- Sn2ZnO3 [Cmm2]: PBE+D3(BJ) conduction-band effective mass 0.50 mₑ
- tetragonal RbGaH4 [I-4m2]: PBEsol conduction-band effective mass 0.38 mₑ